Am3TaO7 (Cmcm)
functional: DFT-r2SCAN
theoretical E_gap: 0.2 eV

tetragonal Ti₄MoN₄ (No. 87)
functional: DFT-HSE06
theoretical E_gap: 0.0 eV

trigonal BaLaPd₂Sb₂ (No. 164)
functional: r2SCAN+rVV10
theoretical E_gap: 0.0 eV

tetragonal Li₂CaPbF₈ (No. 82)
functional: DFT-HSE06
theoretical E_gap: 5.2 eV